DFT results

compound	symmetry	system	method	remark	result
ordered Cs<sub>2</sub>KSb<sub>0.5</sub>P<sub>0.5</sub>	#187	uniaxial [0001] strain of +1%	PET-OMAD-S+D3(BJ) (machine-learned potential)	-	energy relative to the unstrained cell 0.370 meV/atom; uniaxial stress, positive in tension 0.278 GPa
Sc<sub>2</sub>Ru<sub>3</sub>Co	#166	uniaxial [0001] strain of +2%	PET-OMat-S (machine-learned potential)	-	energy relative to the unstrained cell 4.181 meV/atom; uniaxial stress, positive in tension 4.231 GPa
In2TiF6	P-3m1	+2.4% uniaxial strain along [1-100]	WC	-	energy relative to the unstrained cell 0.357 meV/atom; uniaxial stress, positive in tension 0.354 GPa
In<sub>3</sub>Al<sub>3</sub>Se<sub>2</sub>Te<sub>4</sub>	#8	+1% (001) biaxial strain, out-of-plane dimension fixed	rev-vdW-DF2	-	energy relative to the unstrained cell 1.140 meV/atom; mean in-plane stress, positive in tension 0.572 GPa
Mg2CdSn3O6	Cm	+4.5% shear strain between [100] and [010]	MACE-MPA-0+D3(BJ) (machine-learned potential)	-	energy relative to the unstrained cell 0.989 meV/atom; shear stress 0.400 GPa
Ta<sub>3</sub>Ni<sub>4</sub>	#139	ε<sub>biax</sub> = +1.6% in the (110) plane	SevenNet-l3i5 (machine-learned potential)	-	energy relative to the unstrained cell 7.108 meV/atom; mean in-plane stress, positive in tension 5.105 GPa
Sr<sub>4</sub>Ti<sub>3</sub>O<sub>10</sub>	#139	+3% shear, axes [110] and [001]	PET-MAD-S 1.6+D3(BJ) (machine-learned potential)	-	energy relative to the unstrained cell 3.055 meV/atom; shear stress 2.642 GPa
NiCu<sub>9</sub>	#8	uniaxial [001] strain of -1%	MACE-MPA-0 (machine-learned potential)	-	energy relative to the unstrained cell 0.427 meV/atom; uniaxial stress, positive in tension -1.133 GPa
cubic STO	#221	+2.4% (111) biaxial strain, out-of-plane dimension fixed	mBEEF	-	energy relative to the unstrained cell 16.62 meV/atom; mean in-plane stress, positive in tension 9.445 GPa
TaP (tantalum phosphide)	#109	ε<sub>biax</sub> = +3% in the (100) plane	DFT (PBEsol)	-	energy relative to the unstrained cell 27.81 meV/atom; mean in-plane stress, positive in tension 9.644 GPa
AgF (silver(I) fluoride)	-	nanosheet, isotropic in-plane strain of +2%	r2SCAN meta-GGA	-	energy relative to the unstrained cell 4.258 meV/atom; mean in-plane stress, positive in tension 1.569 N/m
Co<sub>2</sub>B (dicobalt boride)	#140	ε<sub>biax</sub> = -1.2% in the (001) plane	DFT-LDA	-	energy relative to the unstrained cell 3.850 meV/atom; mean in-plane stress, positive in tension -6.616 GPa
Ga<sub>2</sub>Al<sub>5</sub>P<sub>7</sub>	#160	uniaxial [11-20] strain of +1%	SevenNet-l3i5+D3(BJ) (machine-learned potential)	-	energy relative to the unstrained cell 0.708 meV/atom; uniaxial stress, positive in tension 1.122 GPa
InGeTe<sub>3</sub>	#162	ε<sub>biax</sub> = +1% in the (0001) plane	r2SCAN+rVV10	-	energy relative to the unstrained cell 1.760 meV/atom; mean in-plane stress, positive in tension 0.926 GPa
In3B2As5	Imm2	+3% biaxial strain in the (100) plane	GAM	-	energy relative to the unstrained cell 17.65 meV/atom; mean in-plane stress, positive in tension 3.947 GPa
UPtSn	P-62m	+1% uniaxial strain along [1-100]	PET-OMat-S (machine-learned potential)	-	energy relative to the unstrained cell 0.507 meV/atom; uniaxial stress, positive in tension 0.740 GPa
güggenite (MgCu<sub>2</sub>O<sub>3</sub>)	-	uniaxial [100] strain of +1%	optPBE-vdW	-	energy relative to the unstrained cell 0.658 meV/atom; uniaxial stress, positive in tension 2.279 GPa
Y5Nb2O12	C2/m	-2% biaxial strain in the (001) plane	MACE-MPA-0 (machine-learned potential)	-	energy relative to the unstrained cell 9.573 meV/atom; mean in-plane stress, positive in tension -5.789 GPa
ordered CuInTe<sub>1.5</sub>S<sub>0.5</sub>	#5	uniaxial [001] strain of +0.8%	DFT (PBEsol)	-	energy relative to the unstrained cell 0.189 meV/atom; uniaxial stress, positive in tension 0.306 GPa
Pt<sub>3</sub>In<sub>2</sub>	#194	uniaxial [1-100] strain of -3%, laterally clamped	DFT (PBEsol)	-	energy relative to the unstrained cell 16.75 meV/atom; uniaxial stress, positive in tension -10.08 GPa
rhombohedral BiAlO<sub>3</sub>	-	+2% (10-10) biaxial strain, out-of-plane dimension fixed	HSE06 hybrid DFT	doubtful: two programs disagree under PBEsol	energy relative to the unstrained cell 6.705 meV/atom
ordered In<sub>0.5</sub>Ga<sub>0.5</sub>P<sub>0.5</sub>Sb<sub>0.5</sub>	#160	uniaxial [11-20] strain of +3%, laterally clamped	r2SCAN meta-GGA	-	energy relative to the unstrained cell 6.653 meV/atom; uniaxial stress, positive in tension 2.578 GPa
ordered GaTe<sub>0.5</sub>S<sub>0.5</sub>	#160	uniaxial [1-100] strain of -1%	PBEsol+D3	-	energy relative to the unstrained cell 0.547 meV/atom; uniaxial stress, positive in tension -0.682 GPa
Sc2Hg3Sb4	P-43m	+1.2% uniaxial strain along [110]	PET-MAD-S 1.6 (machine-learned potential)	-	energy relative to the unstrained cell 0.724 meV/atom; uniaxial stress, positive in tension 0.562 GPa
Heusler Co2MnGa	Fm-3m	-2.4% uniaxial strain along [110]	MACE-MPA-0 (machine-learned potential)	-	energy relative to the unstrained cell 5.038 meV/atom; uniaxial stress, positive in tension -5.468 GPa
zincblende gallium antimonide	-	ε<sub>biax</sub> = -0.8% in the (001) plane	DFT-LDA	-	energy relative to the unstrained cell 0.987 meV/atom; mean in-plane stress, positive in tension -0.727 GPa
MgHg4S5	P3m1	-1% uniaxial strain along [1-100]	r2SCAN meta-GGA	-	energy relative to the unstrained cell 0.367 meV/atom; uniaxial stress, positive in tension -0.423 GPa
SrAg2SnS4	I222	-1.6% uniaxial strain along [010]	PET-OMAD-S+D3(BJ) (machine-learned potential)	-	energy relative to the unstrained cell 0.662 meV/atom; uniaxial stress, positive in tension -0.613 GPa
MgIn<sub>2</sub>SiN<sub>4</sub>	#121	+2.4% (001) biaxial strain, out-of-plane dimension fixed	MACE-MPA-0+D3(BJ) (machine-learned potential)	-	energy relative to the unstrained cell 13.13 meV/atom; mean in-plane stress, positive in tension 6.466 GPa
NaGaCl<sub>3</sub>Br	#8	uniaxial [010] strain of -2.4%	DFT (PBEsol)	-	energy relative to the unstrained cell 1.164 meV/atom; uniaxial stress, positive in tension -0.235 GPa
Ga5AsSb4	I-4	-0.75% biaxial strain in the (110) plane	r2SCAN meta-GGA	-	energy relative to the unstrained cell 1.213 meV/atom; mean in-plane stress, positive in tension -0.868 GPa
RhNi<sub>2</sub>Cu<sub>2</sub>Al<sub>5</sub>	#99	ε<sub>biax</sub> = -1% in the (001) plane	r2SCAN meta-GGA	doubtful	energy relative to the unstrained cell 1.432 meV/atom